First-principles data

Within r2SCAN, ordered Hf₀.₁₂₅Zr₀.₁₂₅Ti₀.₇₅O₂ in Pmmm, No. 47 (remark: doubtful: the cell and its end members may not have kept one structure) is found to have a ΔH_mix relative to HfTi₃O₈ (Immm) and ZrTi₃O₈ (Immm) of 0.208 meV atom⁻¹.